ωB97M-V/C-PCM//B3LYP-D4 run on Y-O bond breaking by HF2⁻(aq) in Y2O3 modeled as an YCl2(H2O)-OY(OH)2(H2O) cluster, 3 additional explicit waters, etchant concentration 1 mol/L, via initial coordination of the entering group to the metal (remark: this method missed its lab check; the change with temperature is unreliable; the metal has fewer neighbors than in many solids, so may react far more easily than its film; the metal may hold too few waters; ωB97M-V's barriers on metals are below measured ones; forms with a further bridge, which can be much lower, were left out) finished: log10 of the Eyring rate constant per bond (s⁻¹) at 80 °C and 1 M etchant = 2.5
optB88-vdW//r²SCAN+rVV10 run on amorphous SiO2 surface with an OH density of 4.1 nm⁻², reaction [CH3O3S]* + HfCp(NMe2)3 → NMe2* + [CH3O3S]Hf(C5H5)(NMe2)2 (HfCp(NMe2)3 = (cyclopentadienyl)tris(dimethylamido)hafnium) at a full inhibitor layer of methanesulfonic acid (bound by MeSO3H + OH* → CH3SO3* + H2O; 3.4 per nm²), less one molecule per cell,, A = 1.45 nm² per cell (remark: not checked against measurements; one patch of a glass that a learned potential made; the slab has a lower form) finished: transition-state energy relative to the separated reactants = -0.32 eV, E_a from the adsorbed state = 0.73 eV, ΔE_rxn (separated reactants → adsorbed products) = -1.52 eV, overall reaction energy, separated reactants to separated products = -0.65 eV
r²SCAN ΔSCF run on amorphous Ga-Zn oxide (Ga:Zn = 1:5), Ga atom (neighbours O at 1.77, 1.78 and 1.79 Å; nearest metal Zn at 3.07 Å; 2.04 Å from the defect) at an O vacancy (charge +2; the missing O was bonded to 1 Ga and 2 Zn; nearest metals Zn at 2.0 Å, Ga at 2.0 Å, Zn at 2.5 Å, Zn at 3.2 Å and Ga at 3.2 Å) (remark: not checked against measurements; a learned potential made the glass; without the cell's charged background, about 0.2 eV higher per unit of positive charge) finished: E_B(Ga 2p) − ⟨E_B(Ga 2p, defect-free film)⟩ = 1.20 eV
r²SCAN+rVV10 run on amorphous TiO2 with 4.1 OH per nm², reaction O-H* + Ru(tmm)(CO)3 → O-Ru(CO)3(tmm·H)* (Ru(tmm)(CO)3 = tricarbonyl(trimethylenemethane)ruthenium) at a full inhibitor layer of butanethiol (bound by BuSH + OH* → C4H9S* + H2O; 2.7 per nm²), 1.46 nm² cell (remark: a surface atom is drawn up, over an unknown barrier; an unconfirmed saddle; one patch of a glass that a learned potential made) finished: transition-state Bader charge of the reacting O atom = -1.20 e, transition-state Bader charge of the reacting H atom = 0.59 e, transition-state Bader charge of the reacting Ru atom = 0.95 e, transition-state Bader charge of the reacting C atom = -0.16 e
PBE0-D3(BJ)/SMD//B3LYP-D4 run on the aqueous cleavage of the B-O bond of [B(OH)2F-OSiH3]⁻ (a cluster model of borosilicate glass) by water, 3 further explicit waters, in pure water, dissociative path (remark: this method missed its lab check; the change with temperature is unreliable) finished: decadic logarithm of the Eyring–Polanyi rate per bond in s⁻¹ at 80 °C in neat water = 2.9, decadic logarithm of the Eyring–Polanyi rate per bond in s⁻¹ at 160 °C in neat water = 3.3
ωB97M-V/SMD//B3LYP-D4 run on Hf-O bond breaking by OH⁻(aq) in HfO2 modeled as a Hf(OH)2F-OHf(OH)3 cluster, hydrolysis reaction, 3 additional explicit waters, etchant concentration 1 mol/L (remark: this method missed its lab check; the metal has fewer neighbors than in many solids, so may react far more easily than its film; the metal may hold too few waters; ωB97M-V's barriers on metals are below measured ones; forms with a further bridge, which can be much lower, were left out) finished: gas-phase electronic component of the free-energy barrier at 25 °C = 59.2 kJ/mol, continuum solvation contribution to ΔG‡ at 25 °C = -5.7 kJ/mol, zero-point energy contribution to the Gibbs free energy of activation at 25 °C = 1.8 kJ/mol, thermal enthalpy term in the activation free energy at 25 °C = -2.5 kJ/mol, −TΔS‡ at 25 °C = 3.9 kJ/mol
HSE06 on r²SCAN+rVV10 geometries run on slab model of the antipolar orthorhombic Pbca Hf0.5Zr0.5O2 (100) surface (free-standing, 6 cation layers), alternating Hf/Zr planes, 2 F substituting for each of 2 O per 27 Å² per side, indexed to a 10.0 × 5.2 × 5.1 Å cell (remark: not checked against measurements) finished: surface energy γ (mean of both faces, relative to the crystal and free HF and H2O at 0 K) = -1.00 J/m², energy measured from bulk monoclinic (P21/c) and reservoirs of free HF and H2O at 0 K = -221.2 meV per cation, energy of the uncleaved crystal above the bulk monoclinic phase (space group P21/c) = 55.4 meV per cation, oxygen-to-fluorine substitution energy of the bare film per O replaced by 2 F (reactant HF, byproduct H2O, negative if favorable) = -2.356 eV, abs. face-to-face vacuum-level offset = 0.00 eV, change in ionization potential relative to the bare film (from the bulk VBM, averaged over both surfaces) = 0.16 eV
PBEsol ΔSCF on r²SCAN+rVV10 geometries run on clean Ir(111) surface, C atom (in C4CrO4; bonded to O and Cr, and to Ir of the surface) of reacted Cr(CO)6 (split into C4CrO4 (on Ir) and 2 × CO (on Ir)), surface coverage 0.98 nm⁻² (remark: its lab check passed, but had no case like this; other products may be lower) finished: BE(C 1s) relative to the Fermi edge with single-line experimental calibration = 285.42 eV
r²SCAN-D4//PBE0-D3(BJ) run on gas-phase reaction Si2H6 + H2O → SiH3(OH) + SiH4 (remark: not checked against measurements; the barrier from the reactants' complex may be much higher) finished: ΔH‡ (298 K), one step, relative to separated reactants = 149.3 kJ/mol
HSE06 on r²SCAN geometries run on ZnO:Ti (P63mc, [Ti] = 1.2×10²¹ cm⁻³, 2.78% of Zn sites), periodically repeated neutral dopants, lattice constants fixed at the undoped r2SCAN values, no SOC (remark: not checked against measurements) finished: supercell magnetic moment per dopant atom = 0.55 μB, local magnetic moment of Ti = 0.02 μB, magnetic moment on the neighbours of Ti = 0.00 μB
ωB97X-D3(BJ) run on gaseous HfF2⁺, doublet, cation of: hafnium difluoride finished: zero-point energy E_ZP = 0.103 eV
LAK on r²SCAN geometries run on amorphous Ga-Zn-O with Ga:Zn = 1:1, O atom (neighbours Ga at 1.92 Å (which has 4 O), Ga at 1.95 Å (4 O), Zn at 2.03 Å (4 O), Zn at 2.10 Å (4 O); 3.13 Å from the defect) at an O vacancy (charge +1; the missing O was bonded to 2 Ga and 1 Zn; nearest metals Ga at 1.8 Å, Zn at 2.0 Å, Ga at 2.7 Å, Ga at 3.5 Å and Ga at 3.6 Å) (remark: not checked against measurements; a learned potential made the glass; this form is never the stable one in HSE06) finished: ¹⁷O isotropic hyperfine coupling constant = -30.5 MHz, smallest-magnitude principal value of the ¹⁷O hyperfine tensor = -21.1 MHz, ¹⁷O hyperfine principal value (intermediate in magnitude) = -21.4 MHz, oxygen-17 principal hyperfine parameter A of largest magnitude = -49.2 MHz
r²SCAN+rVV10 run on GaMe3 adsorbed on GaN(0001), with OH on three in four of the top Ga atoms and H2O on the rest, associative (non-dissociative) adsorption at 0.95 nm⁻² (remark: the slab has an unscreened polarization field; the surface is metastable, as it has a lower form; a bond of the surface opens) finished: d_min(Ga_ads-O_surf) = 2.18 Å, largest change in Ga-C bond length on adsorption = 0.024 Å
rev-vdW-DF2 on r²SCAN+rVV10 geometries run on amorphous hydrogenated silicon with 10 at.% hydrogen content (simulated as H12Si108), one CO molecule, bottleneck of one supercell, 16-atom Si ring, centered 1.37 Å from the nearest atom of the pristine host, shortest guest–host distance 1.89 Å for C···H (remark: not checked against measurements; a learned potential made the glass; for the intact gas, which may also react with the glass) finished: permeation activation energy E_P (maximum along the most favorable pathway through the glass, measured from the free gas) = 1.45 eV, migration barrier from the lowest-energy site to the highest saddle point on the most favorable path through the glass = 1.39 eV
ωB97X-D3(BJ) run on gaseous Hf(SiCl3)Cl3⁺, doublet, rearranged, cation of: trichloro(trichlorosilyl)hafnium finished: Hirshfeld atomic charge of Hf = 0.65 e, Hirshfeld spin on Hf = 0.01
r2SCAN run on an O dangling bond (backed by one Ge) near the interface of GeO2 on Ge(001), 5.0 Å into the amorphous GeO2 from interface 2, total charge 0, reaction: O-H + H′2 → O-H′ + HH′ (remark: one path at one site in one model; not checked against measurements) finished: initial-state energy E_IS referenced to the isolated neutral passivated dangling bond and H2(g) = -0.05 eV, transition-state energy relative to the isolated neutral passivated site and gas-phase H2 = 2.73 eV, relative energy of the final state (zero = neutral passivated site alone + H2 gas) = -0.05 eV